DFT results

ZrSrBaS2Te2 (#63) was studied in r2SCAN (remark: doubtful: the cell and its end members may not have kept one structure), where its mixing energy relative to Ba2ZrS2Te2 and Sr2ZrS2Te2 in the I4/mmm structure equals 4.105 meV per atom.